Simulation summary

r²SCAN gives TiNi6Cu [P4/mmm] a magnetic polarization J of 0.25 T and a DOS spin polarization at EF of -61 %.